DFT results

Compound	Symmetry	Functional	Result
orthorhombic LaAu5Ge2	#71	r2SCAN	La-5d N(E_F) per eV per La atom 0.58; La-4f N(E_F) per eV per La atom 0.10; Au-5d N(E_F) per eV per Au atom 0.097; Ge-4s N(E_F) per eV per Ge atom 0.053; Ge-4p N(E_F) per eV per Ge atom 0.40
orthorhombic TaNb12Bi3	#47	r2SCAN	Ta-5d N(E_F) per eV per Ta atom 0.43; Nb-4d N(E_F) per eV per Nb atom 0.61; Bi-6s N(E_F) per eV per Bi atom 0.011; Bi-6p N(E_F) per eV per Bi atom 0.070
monoclinic V10Mo	#12	r2SCAN	V-3d N(E_F) per eV per V atom 1.16; Mo-4d N(E_F) per eV per Mo atom 0.46
monoclinic Y2Mg3Pd2	#12	r2SCAN	Y-4d N(E_F) per eV per Y atom 0.84; Pd-4d N(E_F) per eV per Pd atom 0.12
tetragonal MnNi2Ir	#119	r2SCAN	Mn-3d N(E_F) per eV per Mn atom 0.39; Ni-3d N(E_F) per eV per Ni atom 0.75; Ir-5d N(E_F) per eV per Ir atom 0.70
monoclinic Na3Pa2NpSe6	#12	r²SCAN+rVV10	Pa-6d N(E_F) per eV per Pa atom 0.27; Pa-5f N(E_F) per eV per Pa atom 1.08; Np-6d N(E_F) per eV per Np atom 0.62; Np-5f N(E_F) per eV per Np atom 0.17; Se-4p N(E_F) per eV per Se atom 0.034
Ca4RuSn	C2/c	r2SCAN	Ca-3d N(E_F) per eV per Ca atom 0.33; Ru-4d N(E_F) per eV per Ru atom 0.49; Sn-5s N(E_F) per eV per Sn atom 0.022; Sn-5p N(E_F) per eV per Sn atom 0.37
monoclinic NiMn10N8	#12	r2SCAN	Ni-3d N(E_F) per eV per Ni atom 0.25; Mn-3d N(E_F) per eV per Mn atom 0.43; N-2p N(E_F) per eV per N atom 0.12
hexagonal LaNi4Zn	#187	r2SCAN	La-5d N(E_F) per eV per La atom 0.33; La-4f N(E_F) per eV per La atom 0.042; Ni-3d N(E_F) per eV per Ni atom 0.72; Zn-3d N(E_F) per eV per Zn atom 0.008
Ca2LaZn2Ga2	R-3m	r2SCAN	Ca-3d N(E_F) per eV per Ca atom 0.39; La-5d N(E_F) per eV per La atom 1.07; La-4f N(E_F) per eV per La atom 0.073; Zn-3d N(E_F) per eV per Zn atom 0.010; Ga-4s N(E_F) per eV per Ga atom 0.011; Ga-4p N(E_F) per eV per Ga atom 0.36
tetragonal Y2IrPd3Ga4	#115	r2SCAN	Y-4d N(E_F) per eV per Y atom 0.84; Ir-5d N(E_F) per eV per Ir atom 0.38; Pd-4d N(E_F) per eV per Pd atom 0.25; Ga-4s N(E_F) per eV per Ga atom 0.050; Ga-4p N(E_F) per eV per Ga atom 0.55
monoclinic ScHfCoSi2	#12	r2SCAN	Sc-3d N(E_F) per eV per Sc atom 0.41; Hf-5d N(E_F) per eV per Hf atom 0.60; Co-3d N(E_F) per eV per Co atom 0.59; Si-3p N(E_F) per eV per Si atom 0.15